Simulation summary

Cu2InAlS4 [I-4] by DFT-HSE06 => theoretical band gap 2.07 eV
Fe<sub>3</sub>Rh [Fm-3m] by DFT-r2SCAN => theoretical band gap 0.00 eV
Sr2SiO4 [Pnma] by DFT-HSE06 => theoretical band gap 5.20 eV
AgIn3Sb2Te2 [P-4m2] by HSE06+D3 => theoretical band gap 0.61 eV